First-principles data

[DFT-PBE] Ga₂B₂AsPSb₂ in Pm, monoclinic: mean bond length between the B site and its 4 nearest neighbours = 2.251 Å
[DFT-PBEsol] In₂B₂AlP₅ in Cm, monoclinic: mean bond length between the B site and its 4 nearest neighbours = 2.042 Å
[DFT-PBE] InB7P5As3 in Cm: mean bond length between the B site and its 4 nearest neighbours = 2.056 Å
[DFT-r2SCAN] InB2AsBi2 in Cm: mean bond length between the B site and its 4 nearest neighbours = 2.299 Å
[DFT-PBEsol] B₂Al₂N₃P in Pm, monoclinic: mean bond length between the B site and its 4 nearest neighbours = 1.783 Å